Simulation summary

* Fe$_3$Co$_4$PdB$_8$ (P1, #1): r2SCAN (remark: doubtful: it includes the strain energy of another functional's geometry) energy of mixing from CoPdB2 and FeCoB2 in the P21/c structure 16.82 meV/atom
* Na$_2$TlInS$_4$ (P2/m, #10), Se dopant on a S site (next to 2 In, 3 Na and 1 Tl), 1 in every 16 substituted: PET-MAD-S 1.6 (machine-learned potential) substitution energy 0.2 eV
* WNi2 (P6/mmm): r2SCAN lattice constant a 4.063 Å, lattice constant c 2.533 Å
* VSe$_2$ (vanadium diselenide) (P$\bar{6}$m2, #187), nanosheet, layer count 2: PBEsol+DMFT largest lasting moment of a d shell in the paramagnet 0.599 μB, largest instantaneous moment of a d shell 1.863 μB, mass enhancement of the quasiparticles 1.640